Computed values

rhombohedral NaBe$_{4}$Bi$_{3}$ (space group R-3m, #166) by DFT-PBEsol -> formation energy 0.34 eV atom⁻¹
LaFe4Al8 (space group I4/mmm), no spin by OFR2 -> theoretical E$_{gap}$ 0.00 eV